H-covered Si(110), reaction GeCl2(g) + H* → GeHCl2* (insertion in a surface bond) at a surface Si atom, 1.25 nm² cell by transition-state theory on ωB97M-V//r2SCAN+rVV10 (remark: not checked against measurements) -> log10 of the rate constant in s⁻¹ from the adsorbed state at 800 °C 5.7, log10 of the rate constant in s⁻¹ from the adsorbed state at 1000 °C 6.8
otherwise hydrogen-terminated Ge(001) 2x1 surface, reaction Si2H5* → SiH* + SiH4(g) (elimination from an adsorbed fragment; the group's SiH3 leaves with one of its own H atoms) at the two atoms of one dimer (Ge-Si2H5 and Ge-H), 2.56 nm² cell by transition-state theory on rev-vdW-DF2//r2SCAN+rVV10 (remark: not checked against measurements; the products lie above the transition state) -> lg(k/s⁻¹), path start → TS, at 300 °C -0.9, lg(k/s⁻¹), path start → TS, at 400 °C 1.2, lg(k/s⁻¹), path start → TS, at 500 °C 2.8
bare Cu(111), reaction MoCl5 → MoCl4* + Cl* (dissociative adsorption), 0.88 nm² cell by transition-state theory on RPBE//r2SCAN+rVV10 (remark: r2SCAN+rVV10 missed its lab check on barriers) -> log10 of the rate constant in s⁻¹ from the adsorbed state at 100 °C 10.0, log10 of the rate constant in s⁻¹ from the adsorbed state at 200 °C 10.6, log10 of the rate constant in s⁻¹ from the adsorbed state at 300 °C 11.0, log10 of the rate constant in s⁻¹ from the adsorbed state at 400 °C 11.2
a-SiO2 at a surface coverage of 4.1 OH/nm², reaction O-H* + WF6 → O-WF5* + HF (first ligand exchange), 1.45 nm² cell by transition-state theory on rev-vdW-DF2//r2SCAN+rVV10 (remark: r2SCAN+rVV10 missed its lab check on barriers; one patch of a glass that a learned potential made; the products lie above the transition state) -> log10 of the rate constant (s⁻¹) for reaction from the adsorbed state at 300 °C 6.2, log10 of the rate constant (s⁻¹) for reaction from the adsorbed state at 400 °C 7.0
otherwise hydrogen-covered (000-1) face of 4H-SiC with bilayer steps, reaction Br* + H* → HBr(g) (recombinative desorption) at an atom of a step's edge and the lower terrace's nearest (Si-Br and C-H), 2.62 nm² cell by transition-state theory on r2SCAN+rVV10 (remark: this method missed its lab check on barriers; a spin crossing wasn't calculated; the products lie above the transition state) -> log k (base 10, s⁻¹), 1100 °C 0.3, log k (base 10, s⁻¹), 1350 °C 2.6, log k (base 10, s⁻¹), 1600 °C 4.3
β-Si3N4(0001) with 6.0 NH2 and 6.0 NH per nm², reaction N-H* + Ta(NMe2)5 → N-Ta(NMe2)4* + HNMe2 (first ligand exchange), 1.50 nm² cell by transition-state theory on rev-vdW-DF2//r2SCAN+rVV10 (remark: r2SCAN+rVV10 missed its lab check on barriers) -> log10 of the rate constant in s⁻¹ from the adsorbed state at 100 °C -8.2, log10 of the rate constant in s⁻¹ from the adsorbed state at 200 °C -3.8, log10 of the rate constant in s⁻¹ from the adsorbed state at 300 °C -1.0, log10 of the rate constant in s⁻¹ from the adsorbed state at 400 °C 1.0
hydroxyl-terminated α-Al2O3(0001), 15.3 bridging OH per nm², reaction O-H* + (O)2MoCl3* → (O)3MoCl2* + HCl (later ligand exchange; following O-H* + MoCl5 → O-MoCl4* + HCl and then O-H* + O-MoCl4* → (O)2MoCl3* + HCl; the grafted Mo is bonded to two O and one OH of the surface), 1.37 nm² cell by transition-state theory on rev-vdW-DF2//r2SCAN+rVV10 (remark: r2SCAN+rVV10 missed its lab check on barriers; a higher saddle may lie on the way; the products lie above the transition state) -> log10 of the rate constant in s⁻¹ from an intermediate at 100 °C 5.2, log10 of the rate constant in s⁻¹ from an intermediate at 200 °C 6.9, log10 of the rate constant in s⁻¹ from an intermediate at 300 °C 8.1, log10 of the rate constant in s⁻¹ from an intermediate at 400 °C 8.9
bare Si(001)-2×1 surface with one Ge atom buried just below the reaction site, reaction Si2H6(g) → Si2H5* + H* (dissociative adsorption) at the two atoms of one dimer (bare Si and bare Si), 2.36 nm² cell by transition-state theory on rev-vdW-DF2//r2SCAN+rVV10 (remark: r2SCAN+rVV10 missed its lab check on barriers) -> log10 of the rate constant in s⁻¹ from the adsorbed state at 800 °C 10.5, log10 of the rate constant in s⁻¹ from the adsorbed state at 1000 °C 10.6
bare monoclinic HfO2(-111), ligand transfer O* + TiF4 → O-TiF3* + F*, which hands F to a top Hf atom (originally bonded to 6 O), 1.31 nm² cell by transition-state theory on r2SCAN+rVV10 (remark: not checked against measurements; a higher saddle may lie on the way; the barrier may be largely the molecule's release from another site) -> log10 of the rate constant (s⁻¹) from the adsorbed state at 150 °C 9.6, log10 of the rate constant (s⁻¹) from the adsorbed state at 250 °C 10.4, log10 of the rate constant (s⁻¹) from the adsorbed state at 350 °C 11.0
AlN(0001), with OH on three in four of the top Al atoms and H2O on the rest, etch step *Al + *OH + HF(g) + NH3(g) → *Al-F + H2O(g) + NH3(g) (HF turning OH into H2O, with NH3 as the proton's relay), 1.00 nm² cell by transition-state theory on r2SCAN+rVV10 (remark: not checked against measurements; a barrierless path may exist; a higher saddle may lie on the way; other bonds change too; the polar slab has an unscreened field; the products lie above the transition state; the saddle covers only a later part of the step; the surface is metastable, as it has a lower form) -> common logarithm of the barrier-crossing rate coefficient in s⁻¹ from the beginning of the reaction path at 25 °C 1.3, common logarithm of the barrier-crossing rate coefficient in s⁻¹ from the beginning of the reaction path at 250 °C 6.5, common logarithm of the barrier-crossing rate coefficient in s⁻¹ from the beginning of the reaction path at 600 °C 9.2
clean Si(001)-(2×1) surface with Sb as the topmost atomic layer, reaction Ge (adatom) + Sb (top layer) → Ge (top layer) + Sb (adatom) (an adatom's exchange into the top layer), 2.36 nm² cell by transition-state theory on RPBE//r2SCAN+rVV10 (remark: not checked against measurements) -> log k (base 10, s⁻¹), 400 °C 7.0, log k (base 10, s⁻¹), 600 °C 8.2, log k (base 10, s⁻¹), 800 °C 9.0, log k (base 10, s⁻¹), 1000 °C 9.6
otherwise H-covered Si(001)-2×1, with one As atom just under the site, reaction Cl* + H* → HCl(g) (recombinative desorption) at neighbouring atoms of two dimers in one row (Si-Cl and Si-H), 2.36 nm² cell by transition-state theory on rev-vdW-DF2//r2SCAN+rVV10 (remark: r2SCAN+rVV10 missed its lab check on barriers; the products lie above the transition state) -> log k (base 10, s⁻¹), 400 °C -0.5, log k (base 10, s⁻¹), 600 °C 2.7, log k (base 10, s⁻¹), 800 °C 4.7, log k (base 10, s⁻¹), 1000 °C 6.0